First-principles data

dissociation of adsorbed NHNH into adsorbed NHN and H on Ru(10-11) by optB88-vdW//rev-vdW-DF2 (remark: the same calculation in rev-vdW-DF2 missed its lab check) -> energy barrier for the surface reaction from the adsorbed initial state 1.04 eV, apparent activation energy relative to the gas-phase reactant -2.28 eV
dissociation of adsorbed SiHF2 into adsorbed SiF2 and H on Mo(110) by rev-vdW-DF2 (remark: this method missed its lab check) -> energy barrier for the surface reaction from the adsorbed initial state 0.07 eV